formula & space group & functional & theoretical band gap [eV] \\
\hline
GeCl₂ (germanous chloride) & Pnma & DSH & 3.39 \\
Mg₂Cd₂SSe₃ & P3m1 & WC & 1.20 \\